Simulation summary

crystal & case & method & remark & result \\
\hline
gaseous CF3CF2CF2CF & - & ωB97M-V//ωB97X-D3(BJ) & not checked against measurements & electron affinity E(optimized neutral) − E(optimized anion) 2.08 eV \\
scandium-doped wurtzite GaN (58.3% of cation sites) & 0 GPa, Sc₂₈Ga₂₀N₄₈ quasirandom supercell, single configuration, one polar domain & r²SCAN+rVV10 & not checked against measurements & elastic stiffness coefficient c11 (Voigt notation) 263 GPa; elastic stiffness coefficient c12 (Voigt notation) 165 GPa; elastic stiffness coefficient c13 (Voigt notation) 132 GPa; elastic stiffness coefficient c33 (Voigt notation) 114 GPa; elastic stiffness coefficient c44 (Voigt notation) 100 GPa \\
gas-phase dissociation SiHMe2Cl → SiHMe2 + Cl & - & ωB97M-V//ωB97X-D3(BJ) & not checked against measurements & bond cleavage energy at 0 K 5.03 eV \\
bare Cu(111) surface & surface Cu atom (bonded to 9 Cu, and to N of the adsorbate; 0.2 Å above the adsorbate-free surface's top heavy atom) beside intact adsorbed pyridine, adsorbed at a surface density of 1.14 × 10¹⁴ per cm² & r²SCAN+rVV10 & - & shortest Cu–Cu bond length 2.54 Å; maximum bond distance r_max(Cu–Cu) 2.61 Å; interatomic distance of the Cu-N bond (substrate to adsorbate) 2.06 Å \\